We ran BEEF-vdW on a (010)-oriented surface of MnRh3Pt [P21/m] (thickness t = 7.6 Å) (remark: not the ground state; doubtful: it includes the strain energy of another functional's geometry) and found that its γ_surf is 2.09 J/m².

We ran r²SCAN+SOC on a (010)-oriented surface of Mg2La3Pt2AuIn [Amm2] (thickness t = 19.7 Å) (remark: doubtful: it includes the strain energy of another functional's geometry) and found that its γ_surf is 1.16 J/m².

We ran PET-OMat-S (machine-learned potential) on the (10-10) surface of NbWMn4 [P-3m1] (4.1 Å film) and found that its γ_surf is 3.13 J/m².

We ran HSE06 on a (010)-oriented surface of orthorhombic Ti3Sn (thickness t = 5.2 Å) (remark: doubtful: it includes the strain energy of another functional's geometry) and found that its γ_surf is 1.78 J/m².

We ran MEAM (force field) on the (110) surface of V5Pd7 [C2/m] (10.3 Å film) and found that its γ_surf is 2.36 J/m².

When the (100) surface of NbMoO4 [I-4m2] (4.0 Å film) is calculated with PET-OMAD-S (machine-learned potential), the γ_surf is 1.00 J/m².

When a (110)-oriented surface of YAg8 [I4/mmm] (thickness t = 12.4 Å) is calculated with SCAN+rVV10 (remark: doubtful: it includes the strain energy of another functional's geometry), the γ_surf is 1.15 J/m².

We ran PBEsol on the (100) surface of BaVAs2O8 [C2/m] (4.1 Å film) and found that its γ_surf is 1.19 J/m².

We ran HISS on a (110)-oriented surface of Sr4Mg3Ag [P4/mmm] (thickness t = 8.6 Å) (remark: doubtful: it includes the strain energy of another functional's geometry) and found that its γ_surf is 0.50 J/m².

When a (110)-oriented surface of ThNiPb [F-43m] (thickness t = 7.0 Å) is calculated with SevenNet-l3i5 (machine-learned potential), the γ_surf is 0.99 J/m².

When the (001) surface of ZrPtGa2 [Pnma] (9.8 Å film) is calculated with PBEsol, the γ_surf is 2.00 J/m².

We ran HISS+SOC on a (001)-oriented surface of lanthanum scandium oxide [P21/m] (thickness t = 12.8 Å) (remark: doubtful: it includes the strain energy of another functional's geometry) and found that its γ_surf is 0.68 J/m².

When the (001) surface of BaAgBiS3 [P21/m] (8.8 Å film) is calculated with r²SCAN+D3(BJ)-ATM, the γ_surf is 0.48 J/m².

We ran MACE-MPA-0+D3(BJ) (machine-learned potential) on the (110) surface of LiCaCoH6 [F-43m] (4.7 Å film) and found that its γ_surf is 0.82 J/m².

We ran HSE06 on the (110) surface of Mn2NiAl3 [P4/mmm] (5.9 Å film) (remark: doubtful: it includes the strain energy of another functional's geometry) and found that its γ_surf is 1.31 J/m².

When a (10-10)-oriented surface of Ca3PtAl3Sn2 [P-62m] (thickness t = 6.3 Å) is calculated with PET-MAD-S 1.6 (machine-learned potential), the γ_surf is 0.96 J/m².

When a (110)-oriented surface of CrRu5Al4 [P4/mmm] (thickness t = 4.2 Å) is calculated with PBEsol, the γ_surf is 2.66 J/m².

We ran HSE06 on the (110) surface of Pt4PdCu4 [I4/mmm] (11.3 Å film) (remark: doubtful: it includes the strain energy of another functional's geometry) and found that its γ_surf is 1.78 J/m².

We ran HSE06 on a (010)-oriented surface of Y4CuIn [P21/m] (thickness t = 10.4 Å) (remark: doubtful: it includes the strain energy of another functional's geometry) and found that its γ_surf is 1.18 J/m².

When a (101)-oriented surface of ZrTiPd [P4/mmm] (thickness t = 12.2 Å) is calculated with LDA (remark: doubtful: it includes the strain energy of another functional's geometry), the γ_surf is 2.21 J/m².

We ran LDA on a (110)-oriented surface of Ru2PtNiAl4 [P4mm] (thickness t = 10.6 Å) (remark: doubtful: it includes the strain energy of another functional's geometry) and found that its γ_surf is 2.12 J/m².

We ran PET-OMat-S (machine-learned potential) on the (001) surface of CrP4 [C2/c] (7.9 Å film) and found that its γ_surf is 0.75 J/m².

When a (110)-oriented surface of Mo4BSi [P4/mcc] (thickness t = 8.1 Å) is calculated with HSE06 (remark: doubtful: it includes the strain energy of another functional's geometry), the γ_surf is 3.00 J/m².

When a (110)-oriented surface of Nb2W2Mo [Fmm2] (thickness t = 5.2 Å) is calculated with PBEsol, the γ_surf is 3.26 J/m².

We ran PET-OMat-S (machine-learned potential) on a (100)-oriented surface of LaRuNAs [P4/nmm] (thickness t = 8.1 Å) and found that its γ_surf is 1.16 J/m².

We ran r²SCAN+rVV10 on a (11-20)-oriented surface of KNCO [R3m] (thickness t = 10.4 Å) and found that its γ_surf is 0.25 J/m².

We ran PBEsol on a (100)-oriented surface of Fe8Si [I4/mmm] (thickness t = 10.9 Å) (remark: doubtful) and found that its γ_surf is 3.20 J/m².

We ran PBEsol on a (101)-oriented surface of AgCu2 [I4/mmm] (thickness t = 10.6 Å) and found that its γ_surf is 1.49 J/m².

When a (001)-oriented surface of Ba2SnTe3 [C2/c] (thickness t = 13.6 Å) is calculated with HISS (remark: doubtful: it includes the strain energy of another functional's geometry), the γ_surf is 0.29 J/m².

We ran PBEsol on a (100)-oriented surface of TaWN [P4/nmm] (thickness t = 4.6 Å) and found that its γ_surf is 3.59 J/m².

When a (010)-oriented surface of AuGaS2 [Cc] (thickness t = 12.6 Å) is calculated with r²SCAN+D3(BJ)-ATM+SOC (remark: doubtful: it includes the strain energy of another functional's geometry), the γ_surf is 0.46 J/m².

We ran r2SCAN on a (110)-oriented surface of Co2NiAg [P4mm] (thickness t = 5.5 Å) (remark: doubtful: it includes the strain energy of another functional's geometry) and found that its γ_surf is 1.78 J/m².